Calculated properties

## cesium lithium niobium oxide (CsLi5Nb6O12) (P-3)
DFT (r2SCAN) results
formation energy: -2.49 eV/atom

## Sr3La2Te2O12 (P2_1/c)
DFT (r2SCAN) results
net magnetic moment: 0.00 μB/atom

## thallium magnesium zinc telluride (TlMg3Zn8Te12) (P1)
HSEsol results
net magnetic moment: 0.00 μB/atom

## V2Tc intermetallic (Cmmm)
DFT (r2SCAN) results
volume: 13.4 Å³/atom

## B3C2N3 (Cm), no spin
hybrid DFT (HSE06) results
calculated least direct gap: 2.70 eV
density: 1.88 g/cm³

## AlV2O6(OH) (Cmmm)
DD-RSH-CAM results
calculated band gap: 7.10 eV

## CoZn3 intermetallic (P6_3/mmc), (0001) surface plane
r2SCAN+rVV10 results
work function: 4.59 eV

## Sc2NiCu3 intermetallic (R-3m)
DFT (r2SCAN) results
mean energy of a set of vacancies: 1.16 eV

## Fe5Co6Ga intermetallic (Immm)
DFT (r2SCAN) results
energy of the cheapest swap of two unlike atoms: -0.06 eV

## thallium aluminum tin oxide (TlAl15Sn8O32) (P1)
r2SCANh results
formation energy: -2.56 eV/atom

## barium ruthenium oxide (BaRuO4) (P2_1/c)
r2SCAN, with faces that a learned potential relaxed and DFT didn't results
formation energy of a 5 nm particle, from slabs that a learned potential relaxed and DFT didn't: -1.751 eV per atom

## LaCd12Zn3NTe15 (R3m), (10-11) surface plane
DFT (r2SCAN) results
surface energy: 0.27 J/m2